{"formula": "Ga5Sb4As", "sg": "I-4m2", "xc": "PBE", "formation energy from the elements [eV/atom]": -0.18}
{"formula": "InCoF₄", "sg": "P2₁/c", "xc": "PBE+U", "formation energy from the elements [eV/atom]": -2.34}
{"formula": "NaNbS₃", "sg": "R3c", "xc": "PBEsol", "formation energy from the elements [eV/atom]": -0.93}
{"formula": "MgCr₄O₈", "sg": "F4̄3m", "case": "moments aligned ferromagnetically", "xc": "LAK", "remark": "doubtful: it includes the strain energy of another functional's geometry", "formation energy from the elements [eV/atom]": -2.43}